[derived from AMSET without the carriers' screening of phonons (r2SCAN's bands fitted to HSE06's, with spin-orbit coupling), and from the phonons' Boltzmann equation (r2SCAN+rVV10)] LiZr2Rh2CuSn2 (space group R3m), temperature: 300: figure of merit zT at 600 K and optimal hole doping, with κl scaled from its 300 K value = 2.30